| formula | space group | functional | density [g/cm³] | mean distance to the nearest neighbour [Å] | lattice constant a [Å] | lattice constant b [Å] | lattice constant c [Å] |
|---|---|---|---|---|---|---|---|
| YSc2In2N5 | Cmmm | r2SCAN | 6.272 | 2.286 | 4.672 | 23.24 | 4.666 |